Computed values

With r2SCAN, we obtain for Ir₂Cu₂Pd (R3̄m) (remark: without LO-TO splitting) a highest zone-center phonon of 245 cm⁻¹. Calculations on Mo₂IrZn (P4/mmm) with SevenNet-0 (machine-learned potential) (remark: without LO-TO splitting) yield a highest zone-center phonon of 184 cm⁻¹. With PBEsol, we obtain for K₂YO₆Cl (Fm3̄m) (remark: doubtful: two programs disagree under PBEsol; without LO-TO splitting) a highest zone-center phonon of 716 cm⁻¹. Calculations on Lu₂CoNi₃ (R3̄m) with r2SCAN (remark: without LO-TO splitting) yield a highest zone-center phonon of 283 cm⁻¹. With PET-OMat-S (machine-learned potential), we obtain for Y₆Zn₃AlGa₂ (Immm) (under uniaxial strain of +3.6% in the [001] direction, other dimensions fixed) (remark: without LO-TO splitting) a highest zone-center phonon of 247 cm⁻¹. Calculations on HgO (P3₂21) (uniaxially strained by +2.4% along [0001]) with MACE-MPA-0+D3(BJ) (machine-learned potential) (remark: without LO-TO splitting) yield a highest zone-center phonon of 560 cm⁻¹. With PET-OMAD-S (machine-learned potential), we obtain for AlIn₃P₃As (Pm) (remark: without LO-TO splitting) a highest zone-center phonon of 394 cm⁻¹. Calculations on K₂AgI₂Br (Immm) (with the lattice vectors of K₂NaI₂Br) with PBEsol (remark: without LO-TO splitting) yield a highest zone-center phonon of 125 cm⁻¹. Calculations on HfCrPt₄ (Pmmm) (with the lattice vectors of HfMoPt₄) with PBEsol (remark: without LO-TO splitting) yield a highest zone-center phonon of 195 cm⁻¹. With r2SCAN+D3(BJ), we obtain for delafossite YCuO₂ (R3̄m) (uniaxially strained by -1% along [112̄0]) (remark: without LO-TO splitting) a highest zone-center phonon of 688 cm⁻¹. With SevenNet-0 (machine-learned potential), we obtain for Sc₂SnN (R3̄m) (remark: without LO-TO splitting) a highest zone-center phonon of 378 cm⁻¹. Calculations on cubic perovskite RbCaH₃ with r2SCAN (remark: without LO-TO splitting) yield a highest zone-center phonon of 1125 cm⁻¹. Calculations on ZrTiGe₂O₈ (Immm) with PBEsol (remark: without LO-TO splitting) yield a highest zone-center phonon of 806 cm⁻¹. Calculations on BaCaAg₂As₂ (P3̄m1) (-2% biaxial strain parallel to (112̄0)) with r2SCAN (remark: without LO-TO splitting) yield a highest zone-center phonon of 208 cm⁻¹. With SevenNet-l3i5+D3(BJ) (machine-learned potential), we obtain for BaBi₂B₂O₇ (R32) (remark: without LO-TO splitting) a highest zone-center phonon of 893 cm⁻¹. Calculations on TaCuAg (P4/nmm) with PBEsol (remark: without LO-TO splitting) yield a highest zone-center phonon of 211 cm⁻¹.